{"compound": "the reaction cyclo[C(C(CH2)2)CH(O)CHC(C)CHCH]* → cyclo[C(C(CH)(CH2))CH(O)CHC(C)CHCH]* + H* on Ru(0001)", "method": "harmonic transition-state theory on r²SCAN+rVV10//rev-vdW-DF2", "remark": "the same calculation in rev-vdW-DF2 missed its lab check on barriers", "lg(k_fwd/s⁻¹) at 200 °C": 4.5, "lg(k_fwd/s⁻¹) at 300 °C": 6.1, "lg(k_fwd/s⁻¹) at 400 °C": 7.2, "log10(k_rev/s⁻¹) at 300 °C, per site at unit coverages": 6.5}
{"compound": "MoF2 + H → MoF + HF reaction with all species adsorbed on Mo(110)", "method": "rev-vdW-DF2", "remark": "this method missed its lab check; a lower path, on which other bonds change too, may exist", "activation energy E_a (reference: reactants adsorbed separately) [eV]": 2.25}
{"compound": "amorphous gallium zinc oxide with an atomic Ga:Zn ratio of 2:1", "system": "Ga atom (bonded to 4 O; 3.57 Å from the defect) at interstitial H (charge +1; as a hydroxyl; nearest metals Ga at 2.2 Å, Ga at 2.3 Å, Ga at 2.6 Å, Ga at 2.8 Å and Ga at 3.4 Å)", "method": "HSE06 on r²SCAN geometries", "remark": "such values missed their lab check; a learned potential made the glass", "⁷¹Ga NMR quadrupolar coupling parameter C_Q [MHz]": 23.1}
{"compound": "hexagonal silicon carbide (SiC)", "space_group": "P63mc", "system": "4H, (10-10)[0001] shear, all other stress components relaxed", "method": "r²SCAN", "small-strain shear modulus [GPa]": 173}
{"compound": "gas-phase electron-impact dissociative ionization MoO2S + e⁻ → O⁺ + MoOS + 2e⁻", "method": "B2GP-PLYP-D3(BJ)//ωB97X-D3(BJ)", "remark": "not checked against measurements", "thermochemical onset at 0 K [eV]": 19.77}
{"compound": "fluorite-type CoSi2", "space_group": "Fm-3m", "system": "r2SCAN structure", "method": "r²SCAN", "resistivity–mean free path product, constant-λ approximation [×10⁻¹⁶ Ω m²]": 9.33}
{"compound": "second transition state in the aqueous cleavage of the Al-O bond of [Al(OH)3-OSi(OH)3]⁻ (a cluster model of a silicate of Al) by F⁻", "system": "3 further explicit waters, etchant at 1 mol/L, a path on which the metal first binds the new group; at this point: Al-O breaks", "method": "B3LYP-D4/C-PCM", "remark": "continuum solvation is poor at so high a charge", "Al–O distance to the leaving group [Å]": 2.715, "magnitude of the unstable-mode frequency [cm^-1]": 109}
{"compound": "OsO2", "space_group": "Pa-3", "system": "r2SCAN structure", "method": "LAK + Boltzmann transport with a constant mean free path", "remark": "the same calculation in r2SCAN missed its lab check", "ordinary Hall coefficient R_0 in the weak-field limit at 295 K (negative for electron-like carriers) [×10⁻¹⁰ m³/C]": 5.88}
{"compound": "bare monoclinic HfO2(001)", "system": "surface O atom (bonded to H and 2 Hf; donating an H bond to O; level with the adsorbate-free surface's top heavy atom) beside reacted MeOH (split into CH3O (on Hf) and H (on O)), coverage 0.95 per nm²", "method": "PBEsol ΔSCF on r²SCAN+rVV10 geometries", "remark": "its lab check passed, but had no case like this; the surface is metastable, as it has a lower form; other products may be lower", "binding energy E_b of the oxygen 1s level with respect to the vacuum level of the surface without adsorbates (calibrated to one measured line) [eV]": 537.45, "O 1s CLS relative to the substrate component [eV]": 1.27}
{"compound": "gas-phase ion-pair formation e⁻ + Ir(Me-amd)(C2H4)2 → Ir(Me-amd)(C2H4)⁻ + C2H4⁺ + e⁻", "system": "Me-amd: N,N'-dimethylacetamidinato", "method": "ωB97M-V//ωB97X-D3(BJ)", "remark": "not checked against measurements", "thermochemical onset at 0 K [eV]": 11.31}
{"compound": "subsurface interstitial O under the Pd(111) surface", "system": "1.7 O atoms/nm², most stable site 2.15 to 4.3 Å deep", "method": "rev-vdW-DF2", "signed vertical distance of O above the clean slab's top atoms [Å]": -3.72, "closest oxygen–palladium contact distance [Å]": 1.95, "QTAIM charge of O [e]": -0.69}
{"compound": "third transition state in the aqueous cleavage of the Si-O bond of Si(OH)F2-OSi(OH)3 (a cluster model of SiO2) by HF2⁻ with NH4⁺", "system": "3 further explicit waters, etchant at 1 mol/L, its parts already together, associative path; at this point: H transfer", "method": "ωB97M-V/SMD//B3LYP-D4", "Wiberg bond order between the central Si and the leaving O": 0.41, "net atomic charge of the silicon centre from intrinsic atomic orbitals [e]": 1.96, "IAO partial charge of the leaving oxygen atom [e]": -0.91}
{"compound": "interstitial H in amorphous In-Ga-Zn oxide (In:Ga:Zn = 1:2:1)", "system": "171-atom sample no. 2", "method": "r²SCAN + transition-state theory", "remark": "a learned potential made the glass; the activation energy is too high, to judge by measurements", "log10 D (cm²/s) at 100 °C, q = +1": -20.0, "log10 D (cm²/s) at 200 °C, q = +1": -16.1, "log10 D (cm²/s) at 300 °C, q = +1": -13.6, "log10 D (cm²/s) at 400 °C, q = +1": -11.8}
{"compound": "amorphous SiO2 with 4.1 OH per 100 Å² of surface", "system": "tricarbonyl(1,3-cyclohexadiene)ruthenium adsorbed, 1.45 nm² of surface per supercell", "method": "r²SCAN+rVV10", "remark": "not checked against measurements; one patch of a glass that a learned potential made; the slab has a lower form", "energy of molecular adsorption, with negative values meaning bound [eV]": -0.96}
{"compound": "gaseous InCl3(OMe2)⁺", "system": "doublet, cation of: trichloro(dimethyl ether)indium", "method": "ωB97X-D3(BJ)", "zero-point energy E_ZP [eV]": 2.335}
{"compound": "aqueous conversion of [MoO3F(OH)(H2O)]²⁻ (octahedral, singlet) to [MoO3F(OH)]²⁻ (trigonal bipyramidal, singlet)", "system": "stoichiometry completed with H₂O(l)", "method": "ωB97M-V/SMD//B3LYP-D4 with 12 explicit outer waters and a learned potential's vibrations", "remark": "not checked against measurements; unsure by about 10 kJ/mol", "ΔG⦵ at 25 °C [kJ mol⁻¹]": 7.0}
{"compound": "wurtzite-type GaN", "system": "biaxially strained (+1%) (0001) film, monodomain state", "method": "r²SCAN", "remark": "not checked against measurements", "piezoelectric stress constant e33 [C m⁻²]": 0.84, "piezoelectric stress constant e31 [C m⁻²]": -0.31, "piezoelectric stress constant e15 [C m⁻²]": -0.23, "piezoelectric modulus e31,f of a laterally clamped film [C m⁻²]": -0.51}
{"compound": "non-crystalline In–Ga–Zn oxide with [In]:[Ga]:[Zn] = 3:2:1", "system": "In atom (bonded to 5 O; to 6 O without the defect; 2.38 Å from the defect) at an O vacancy (charge +2; the missing O was bonded to 3 In and 1 Ga; nearest metals Ga at 2.1 Å, In at 2.3 Å, In at 2.4 Å, In at 2.8 Å and Zn at 2.9 Å)", "method": "r²SCAN", "remark": "not checked against measurements; a learned potential made the glass; includes a lasting rearrangement of the glass; without the cell's charged background, about 0.2 eV higher per unit of positive charge; with the core hole its sign may differ", "initial-state In 1s core-level binding energy shift relative to the In average in the defect-free film [eV]": -0.32, "In 1s binding energy shift in the initial-state approximation, relative to the same atom without the defect [eV]": -0.23}
{"compound": "CH3_ads → CH2_ads + H_ads on aluminum-terminated Al3Ti(110)", "method": "harmonic transition-state theory on RPBE//rev-vdW-DF2", "lg(k_fwd/s⁻¹) at 200 °C": 0.0, "lg(k_fwd/s⁻¹) at 300 °C": 2.0, "lg(k_fwd/s⁻¹) at 400 °C": 3.5, "log10(k_rev/s⁻¹) at 300 °C, per site at unit coverages": 6.7}
{"compound": "neutral Al atom interacting with a neutral Pd atom in vacuum", "system": "energies in the center-of-mass system, collision at zero impact parameter, lowest state found", "method": "scalar-relativistic CCSD(T)", "remark": "not checked against measurements", "internuclear separation at closest approach for E = 1 eV [Å]": 1.671, "internuclear separation at closest approach for E = 3 eV [Å]": 1.593, "internuclear separation at closest approach for E = 10 eV [Å]": 1.435, "internuclear separation at closest approach for E = 30 eV [Å]": 1.235, "internuclear separation at closest approach for E = 100 eV [Å]": 0.994, "internuclear separation at closest approach for E = 300 eV [Å]": 0.756}
{"compound": "a-InGaZnO4 at a low density of 5.24 g/cm³", "system": "O atom (bonded to 2 In and 1 Ga at 1.89 to 2.14 Å), pristine, quenched model 1", "method": "r²SCAN with semicore states", "remark": "such values missed their lab check; a learned potential made the glass", "¹⁷O quadrupolar coupling constant C_Q [MHz]": 4.84}
{"compound": "F on O's site in amorphous In-Ga-Zn oxide (In:Ga:Zn = 10:1:1)", "method": "HISS", "remark": "a learned potential made the glass; not checked against measurements; the sites that gave a value needn't be typical", "standard deviation over sites of the reaction energy for filling the O vacancy from ½F2 (charge 0 when empty, +1 when filled, Fermi level at the CBM) [eV]": 0.57}
{"compound": "amorphous Al2O3 with 7.2 OH per 100 Å² of surface", "system": "reaction [C4H9O3P]H* + Hf(NMe2)4 → [C4H9O3P]Hf(NMe2)3* + HNMe2 (Hf(NMe2)4 = tetrakis(dimethylamido)hafnium) at a full inhibitor layer of butylphosphonic acid (bound by BuPO3H2 + OH* → PC4H10O3* + H2O; 5.4 per nm²), less one molecule per cell,, 1.11 nm² of surface per supercell", "method": "ωB97M-V//r²SCAN+rVV10", "remark": "not checked against measurements; one patch of a glass that a learned potential made; the reference layer relaxed to a lower form; the slab has a lower form", "ΔE_r for forming the adsorbed products from the non-interacting reactants [eV]": -2.47, "ΔE, separated reactants → separated products [eV]": -2.11}
{"compound": "HNMe2 adsorbed on bare cubic TaN(100), distorted", "system": "coverage 0.65 per nm², intact", "method": "r²SCAN+rVV10", "remark": "the thin slab distorts; the surface is metastable, as it has a lower form", "surface distortion energy [eV]": 0.12, "deformation energy of the adsorbate [eV]": 0.03, "interaction energy of adsorbate and substrate frozen in their adsorbed geometries [eV]": -1.75, "ΔE_c,nl on adsorption (nonlocal dispersion term) [eV]": -0.37}